First-principles data

Task: estimate the r²SCAN+rVV10 result for Dy3Co3Zn (Cmcm) (remark: 4f moments left out).
Answer: magnetic moment 0.00 μB per atom